DFT-r2SCAN run on low-density a-InGaZnO4 (ρ = 5.24 g/cm³), Ga atom (bonded to 4 O; 3.12 Å from the defect) at interstitial H (charge -1; as a hydroxyl; nearest metals In at 2.6 Å, Zn at 2.6 Å, Ga at 3.0 Å, Ga at 3.0 Å and Ga at 3.1 Å) (remark: such values missed their lab check; a learned potential made the glass; metals trap two of the electrons, and in HSE06 such forms are almost never as stable as charge +1) finished: ⁷¹Ga quadrupolar coupling constant C_Q = 24.7 MHz, η (EFG) = 0.36
LAK on r²SCAN geometries run on amorphous multicomponent oxide with In, Ga and Zn cations in a mole ratio of 1:3:2, Ga atom (bonded to 4 O; 3.06 Å from the defect) at interstitial H (charge -1; as H on metal; nearest metals Ga at 1.5 Å, Zn at 2.6 Å, Ga at 3.0 Å, Ga at 3.0 Å and Ga at 3.1 Å) (remark: such values missed their lab check; a learned potential made the glass; usually not the lowest form at this charge) finished: ⁷¹Ga quadrupolar coupling constant C_Q = 18.2 MHz
HSE06 on r²SCAN geometries run on amorphous Ga-Zn oxide (Ga:Zn = 1:2), Ga atom (with a share of the trapped electrons; neighbours O at 1.82, 1.89 and 1.89 Å; nearest metal Ga at 2.52 Å; 1.57 Å from the defect) at an O vacancy (charge 0; the missing O was bonded to 2 Ga and 1 Zn; nearest metals Ga at 1.5 Å, Ga at 1.6 Å, Zn at 2.0 Å, Zn at 2.7 Å and Zn at 3.6 Å) (remark: such values missed their lab check; a learned potential made the glass) finished: ⁷¹Ga quadrupolar coupling constant C_Q = -14.0 MHz, η (EFG) = 0.72
DFT-r2SCAN run on amorphous In-Ga-Zn oxide (In:Ga:Zn = 2:2:1), Ga atom (bonded to 5 O; to 4 O without the defect; 3.98 Å from the defect) at interstitial H (charge -1; as H on metal; nearest metals Zn at 1.6 Å, In at 2.0 Å, In at 3.3 Å, Ga at 3.4 Å and In at 3.6 Å) (remark: such values missed their lab check; a learned potential made the glass; usually not the lowest form at this charge; includes a lasting rearrangement of the glass) finished: ⁷¹Ga quadrupolar coupling constant C_Q = 8.2 MHz, η (EFG) = 0.88
LAK on r²SCAN geometries run on Ga2O3 (amorphous), Ga atom (bonded to 4 O at 1.84 to 1.86 Å), quenched, defect-free, sample ID 4 (remark: such values missed their lab check; a learned potential made the glass) finished: ⁷¹Ga quadrupolar coupling constant C_Q = 13.2 MHz
HSE06 on r²SCAN geometries run on Ga-Zn-O in the amorphous phase (Ga:Zn at. ratio 5:1), Ga atom (bonded to 4 O at 1.84 to 1.87 Å) (the lower in coupling of 2 such), quenched, defect-free, sample ID 2 (remark: such values missed their lab check; a learned potential made the glass; the sign means little, as η is near 1) finished: ⁷¹Ga quadrupolar coupling constant C_Q = 11.5 MHz